Computed values

compound & space group & case & measured & functional & remark & magnetization M [μB/atom] \\
\hline
Ni (nickel) & - & (110) face, 3.7 Å thick layer & - & DFT-PBEsol & - & 0.77 \\
Mn3Fe3Sb2P & #174 & - & - & revTPSS & - & 1.53 \\
MnFe2CoNi2 & #10 & (001) face, 12.2 Å thick layer & - & DFT-PBE & - & 2.01 \\
VTaSe4 & #65 & - & - & DFT-PBE & - & 0.29 \\
MgCdCuO3 & #8 & - & - & DFT-PBEsol & - & 0.11 \\
La4CuPtO8 & Cmmm & - & - & DFT-PBEsol & - & 0.02 \\
Co (cobalt metal) & #225 & (110) face, 8.6 Å thick layer & - & DFT-PBE & - & 1.69 \\
pseudobrookite-type trititanium pentaoxide & - & (001) face, 9.9 Å thick layer & - & DFT-PBE & - & 0.03 \\
FeO (iron monoxide) & #131 & (101) face, 4.9 Å thick layer & - & LDA+U & not the ground state & 2.00 \\
FePtNi2 & #47 & (110) face, 6.3 Å thick layer & - & DFT-PBEsol & - & 1.20 \\
Mn2CoNi & #123 & (110) face, 6.1 Å thick layer & - & DFT-PBEsol & - & 2.10 \\
Fe3Ge2 & #187 & (11-20) face, 3.9 Å thick layer & - & DFT-PBEsol & - & 1.16 \\
GdCl3 (gadolinium trichloride) & #176 & (0001) face, 8.1 Å thick layer & - & DFT (r2SCAN) & - & 1.75 \\
Ti3Co2NiGe3 & #38 & - & - & vdW-DF-cx & - & 0.00 \\
RhCo2 & #71 & - & - & DFT-PBEsol & - & 1.43 \\
Fe2CoPt3Ni2 & #160 & - & - & DFT-PBE & - & 1.17 \\
ScVSi4 & - & (110) surface slab, thickness ≈ 8 Å, indices referred to the ordered cell, La substituted for the outermost Sc & - & DFT (r2SCAN) & doubtful: the cells may differ in a second way, such as a distortion that only some of them made, so their differences needn't come from the stated change & 0.21 \\
Ti3Co3Si2Ge & P-6 & - & - & PW91 & - & 0.00 \\
TiV3O8 & #10 & - & - & DFT (r2SCAN) & - & 0.25 \\
IrCo2Al & Immm & (010) surface, 8.2 Å film & - & DFT-PBEsol & - & 0.82 \\
Mn2FeCo & #71 & - & - & DFT-PBEsol & - & 1.61 \\
D022 VAl3 & I4/mmm & (100) surface, 3.7 Å film & - & DFT (r2SCAN) & - & 0.46 \\
VO2 (vanadium(IV) oxide) & - & (100) surface slab, thickness: approx. 9 Å & - & PBE+U & - & 0.33 \\
IrPtAg2 & #25 & - & - & DFT-PBE & - & 0.05 \\
BeCoNiGe & #216 & (110) face, 3.9 Å thick layer & - & DFT-PBE & - & 0.00 \\
Nb3Co3Ni5 & #8 & - & - & DFT-PBE & - & 0.04 \\
Fe2CoAu & #47 & (110) face, 8.5 Å thick layer & - & DFT-PBEsol & - & 1.79 \\
CoIr2 & #164 & (0001) face, 19.1 Å thick layer & - & WC & - & 0.54 \\
FePS3 (iron thiophosphate) & #12 & - & - & DFT (LDA) & - & 0.67 \\
half-Heusler NiMnSb & - & - & saturation moment per atom = 1.33 μB (C1_b half-Heusler) & DFT (r2SCAN) & - & 1.34 \\
Cu3Au-type Ni3Pt & - & (111) face, 6.3 Å thick layer & - & DFT-PBE & - & 0.68 \\
bcc elemental iron & - & - & saturation moment per atom = 2.2 μB (bcc) & DFT (r2SCAN) & - & 2.61 \\